formula & space group & case & method & remark & maximum atomic displacement in the host lattice [angstrom] \\
\hline
Y2Pt3AlSi4 & P-4m2 & neutral N interstitial, 30-atom cell & DFT-r2SCAN & - & 0.278 \\
intermetallic Hf$_2$Cu$_2$Ga & P4/mbm & point defect Cu$_{\mathrm{i}}^{0}$, supercell size: 30 atoms & DFT-r2SCAN & - & 2.749 \\
zirconium indium nitride (Zr$_4$InN$_3$) & P6$_3$/mmc & point defect In$_{\mathrm{i}}^{0}$, supercell size: 48 atoms & DFT-r2SCAN & - & 0.706 \\
La4B2N5 & C2/m & neutral N interstitial, 33-atom cell & DFT-PBEsol & - & 0.630 \\
In$_7$GaSe$_6$S$_2$ & P3m1 & point defect S$_{\mathrm{i}}^{0}$, supercell size: 48 atoms & r2SCAN+D3(BJ) & - & 1.126 \\
sodium gold cobalt oxide (Na$_2$AuCoO$_4$) & Amm2 & point defect O$_{\mathrm{i}}^{0}$, supercell size: 32 atoms & DFT-r2SCAN & not the ground state & 0.293 \\
intermetallic ScZrZn$_2$ & P4/mmm & point defect Sc$_{\mathrm{Zn}}^{0}$, supercell size: 32 atoms & DFT-r2SCAN & - & 0.150 \\
Ga9NAs8 & P31m & neutral Ga vacancy (site 1 of 4), 36-atom cell & DFT-r2SCAN & - & 0.381 \\